1. Lu2InSn3O6 in C2/m, under biaxial strain of -3% in the (010) plane: hybrid DFT (HSE06) calculated VBM–CBM gap 0.00 eV
2. CsRb3Fe2O4 in Amm2: DFT-PBEsol calculated VBM–CBM gap 0.00 eV
3. Ag2CdSnSeSTe2 in Cm: hybrid DFT (HSE06) calculated VBM–CBM gap 0.47 eV
4. Si4C3Ge in P-43m, under biaxial strain of +1% in the (001) plane: DFT-PBEsol calculated VBM–CBM gap 0.00 eV